Computed values

Sc4ZrPd5 (P4/mmm); SG4; calculated electronic band gap: 0.0 eV
Heusler DyPd2Sn; DFT-r2SCAN; calculated electronic band gap: 0.0 eV
Ag2CuPS4 (100) surface (I-4, No. 82), 11.1 Å thick film; DFT-HSE06; calculated electronic band gap: 2.8 eV
Ti3Sn (010) surface (Cmcm, No. 63), 10.4 Å thick film; DFT-PBEsol; calculated electronic band gap: 0.0 eV